Calculated properties

According to r2SCAN + Kubo-Greenwood on PBEsol geometries, a-Ni₂Si (melt-quench structure, initially aligned spins, no thermal disorder) (remark: the same calculation in PBEsol missed its lab check on glasses; this functional tends to overestimate metals' moments; a learned potential made the glass) has a residual resistivity for spin along the initial magnetization, that channel alone of 250 μΩ-cm and a spin-channel residual resistivity, antiparallel to the starting moments of 250 μΩ-cm.